Computed values

1. 2H-copper gallium oxide, +1.6% equibiaxial strain in (0001): DFT-PBE energy difference ΔE with respect to the unstrained lattice 4.202 meV atom⁻¹, avg. in-plane stress (+ = tension) 3.872 GPa
2. Li$_{7}$TaO$_{6}$ (space group R3), uniaxial strain ∥ [1$\bar{1}$00]: -0.75%: PET-OMat-S (machine-learned potential) energy difference ΔE with respect to the unstrained lattice 0.214 meV atom⁻¹, tension-positive uniaxial stress -0.973 GPa